tetragonal AuInGeSe4 (#82) | SevenNet-l3i5 (machine-learned potential) | formation energy -0.3 eV per atom
tetragonal WNi3 (#123) | vdW-DF-cx | density of states within about 0.4 eV of the Fermi level 1.501 states/eV per atom
FrKAg2Te2 (P-3m1) | PET-MAD-S 1.6 (machine-learned potential) | elastic constant C44 10.73 GPa | Poisson's ratio (Hill average) 0.262 | longitudinal speed of sound in a polycrystal 2.701 km/s | transverse speed of sound in a polycrystal 1.534 km/s | elastic Debye temperature 154.2 K
tetragonal Fe2Pd4CuAg (#123), 2:2 superlattice | PBEsol | volume 14 Å³ per atom
tetragonal Sr3MgSe4 (#123) | WC | electron effective mass 0.20 electron masses
1T-NbS2 | RPA@r2SCAN | formation energy -1.2 eV per atom; vs measured: NbS2 (phase not stated): formation enthalpy = -356 kJ/mol (298.15 K)
tetragonal Ti2ZnCdMg4 (#123), 2:2 superlattice | LDA (remark: doubtful: it includes the strain energy of another functional's geometry) | formation energy 0.0 eV per atom
V2Ni3Pd3 (Pmmm), 1 + 1 superlattice | r2SCAN | magnetic moment 0.1 μB per atom
hexagonal NbTe2 (#187) | HSE06+D3(BJ) | density of states within about 0.4 eV of the Fermi level 0.660 states/eV per atom
orthorhombic V2RuPt (#47), 2:2 superlattice | vdW-DF-cx | density of states within about 0.4 eV of the Fermi level 1.130 states/eV per atom
orthorhombic Ge2SnPbC2 (#25), 2:2 superlattice | HSE06 (remark: doubtful: the cells may differ in a second way, such as a distortion that only some of them made, so their differences needn't come from the stated change) | volume 20 Å³ per atom
orthorhombic AgAu (#51), 1:1 superlattice | LDA | elastic Debye temperature 207.9 K
tetragonal BaMoO4 | PBEsol | formation energy -2.6 eV per atom; vs measured: formation enthalpy = -373.8 kcal/mol (298 K)
monoclinic Zn2In2As2SeS (#6), 2:2 superlattice | EV93 | calculated band gap 0.7 eV
tetragonal InSb (#129) | LDA (VWN) | density of states within about 0.4 eV of the Fermi level 0.362 states/eV per atom
SnHgSe2, 2D sheet, 2L, θ = 180°, Se atop Sn | rVV10 | calculated smallest direct gap 0.230 eV